amorphous phase of GeO2, reaction Ge-O + HBr → Ge-Br + H-O of one molecule with one Ge-O bond, at one 1.74 Å bond picked as typical, with the attacked Ge bonded to 4 O, and the leaving O to 2 Ge at an angle of 127° to the bond, at the transition state by r2SCAN+rVV10 (remark: a learned potential made the glass; the attacked bond doesn't fully break; a higher saddle may lie on the way) -> Ge–O distance (attacked atom to leaving atom) 1.94 Å, d(Ge–Br) between the attacked atom and the Br from the molecule 2.76 Å, distance between the attacking molecule's bromine and the transferring hydrogen 2.58 Å, O(leaving)–H(transferred) distance 0.99 Å